{"compound": "Bi1 Ge1 S4 Sb1", "space_group": "R3m, #160", "method": "rev-vdW-DF2", "formation energy from the elements [eV per atom]": -0.14}
{"compound": "Ag1 Mg1 Ti1 Tl1", "space_group": "F-43m, #216", "method": "r2SCAN meta-GGA", "formation energy from the elements [eV per atom]": 0.06}
{"compound": "TiPtS4", "space_group": "P-3m1", "method": "DFT-LDA", "remark": "doubtful: it includes the strain energy of another functional's geometry", "formation energy from the elements [eV per atom]": -0.98}
{"compound": "Bi2 Sb2 Se3 Te3", "space_group": "Pm, #6", "method": "PET-MAD-S 1.6+D3(BJ) (machine-learned potential)", "formation energy from the elements [eV per atom]": -0.29}
{"compound": "L10 CoNi", "space_group": "P4/mmm, #123", "method": "DFT-LDA", "remark": "doubtful: it includes the strain energy of another functional's geometry", "formation energy from the elements [eV per atom]": 0.02}
{"compound": "Al2 N1 P1", "space_group": "R3m, #160", "method": "GGA-PBE", "formation energy from the elements [eV per atom]": -0.67}
{"compound": "Al8P3As5", "space_group": "Cm", "system": "Cm order with 33% unlike pairs", "method": "GGA-PBE", "formation energy from the elements [eV per atom]": -0.53}
{"compound": "Ag5 Ba2 La1 S6", "space_group": "C2/m, #12", "method": "GGA-PBE", "remark": "doubtful: it includes the strain energy of another functional's geometry", "formation energy from the elements [eV per atom]": -1.05}
{"compound": "Se3 Te1 Zr2", "space_group": "P3m1, #156", "method": "optB88-vdW", "remark": "doubtful: it includes the strain energy of another functional's geometry", "formation energy from the elements [eV per atom]": -1.13}
{"compound": "Al1 Nb1 O6 Pb2", "space_group": "P4/mmm, #123", "method": "GGA-PBE", "remark": "doubtful: it includes the strain energy of another functional's geometry", "formation energy from the elements [eV per atom]": -2.25}
{"compound": "Cd1 S4 Zn3", "space_group": "P3m1, #156", "method": "GGA-PBE", "formation energy from the elements [eV per atom]": -0.71}
{"compound": "O6 Pb2 Ru1 Zr1", "space_group": "P4mm, #99", "method": "RPBE", "formation energy from the elements [eV per atom]": -1.70}
{"compound": "InAlO3", "space_group": "R-3c", "method": "r2SCAN meta-GGA", "formation energy from the elements [eV per atom]": -2.48}
{"compound": "C2 Zr3", "space_group": "P6_3/mmc, #194", "method": "SCAN", "remark": "doubtful: it includes the strain energy of another functional's geometry", "formation energy from the elements [eV per atom]": -0.86}
{"compound": "Co2 Pd1 Si6", "space_group": "P-3m1, #164", "method": "PET-OMat-S (machine-learned potential)", "formation energy from the elements [eV per atom]": -0.38}
{"compound": "Cu3 Pd3 Sn2", "space_group": "Pmm2, #25", "method": "DFT-LDA", "remark": "doubtful: it includes the strain energy of another functional's geometry", "formation energy from the elements [eV per atom]": -0.28}
{"compound": "beta-KBiS2", "method": "DFT-LDA", "remark": "doubtful: it includes the strain energy of another functional's geometry", "formation energy from the elements [eV per atom]": -0.90}
{"compound": "As3 In4 P1", "space_group": "Cm, #8", "method": "SevenNet-l3i5 (machine-learned potential)", "formation energy from the elements [eV per atom]": -0.24}
{"compound": "8H-ZnS", "space_group": "P6_3mc, #186", "system": "initial structure: P63mc, variant 1", "method": "PET-OMAD-S (machine-learned potential)", "formation energy from the elements [eV per atom]": -0.83, "observed": "ZnS (sphalerite, F-43m): formation enthalpy = -205.98 kJ/mol (298.15 K)"}
{"compound": "Mo3 S8 W1", "space_group": "P-6m2, #187", "method": "GGA-PBE", "remark": "doubtful: it includes the strain energy of another functional's geometry", "formation energy from the elements [eV per atom]": -0.86}
{"compound": "O6 Pb2 Sn1 Ti1", "space_group": "Pmm2, #25", "method": "GGA-PBE", "formation energy from the elements [eV per atom]": -1.82}
{"compound": "Al1 La2 Ni1 O6", "space_group": "P4/mmm, #123", "method": "GGA-PBEsol", "formation energy from the elements [eV per atom]": -2.82}
{"compound": "Ba1 O6 Pb1 Sn2", "space_group": "P4/mmm, #123", "method": "r2SCAN meta-GGA", "formation energy from the elements [eV per atom]": -2.00}
{"compound": "Ba1 Hf3 O6", "space_group": "R32, #155", "method": "RPBE", "remark": "doubtful: it includes the strain energy of another functional's geometry", "formation energy from the elements [eV per atom]": -2.70}
{"compound": "Hf4 N5 Ti1", "space_group": "I4/mmm, #139", "method": "DFT-LDA", "formation energy from the elements [eV per atom]": -2.17}
{"compound": "Bi2 Na3 P1 S6", "space_group": "P-3m1, #164", "method": "DFT-LDA", "remark": "doubtful: it includes the strain energy of another functional's geometry", "formation energy from the elements [eV per atom]": -0.69}
{"compound": "W2MoO9", "space_group": "P-3m1", "method": "GGA-PBE", "formation energy from the elements [eV per atom]": -2.03}
{"compound": "Ba3 O9 Pb1 Ti2", "space_group": "Cmmm, #65", "method": "GGA-PBEsol", "formation energy from the elements [eV per atom]": -2.69}
{"compound": "Si8 Ta1 W3", "space_group": "Pmmm, #47", "method": "DFT-LDA", "remark": "doubtful: it includes the strain energy of another functional's geometry", "formation energy from the elements [eV per atom]": -0.43}
{"compound": "Al2 Ga1 Ge1 Mn2", "space_group": "P4mm, #99", "method": "GGA-PBEsol", "remark": "doubtful: it includes the strain energy of another functional's geometry", "formation energy from the elements [eV per atom]": -0.20}
{"compound": "Al2 O8 P1 Sb1", "space_group": "P222, #16", "method": "SevenNet-l3i5+D3(BJ) (machine-learned potential)", "formation energy from the elements [eV per atom]": -1.93}
{"compound": "Ca1 S4 Zn3", "space_group": "Amm2, #38", "method": "MACE-MPA-0 (machine-learned potential)", "formation energy from the elements [eV per atom]": -0.99}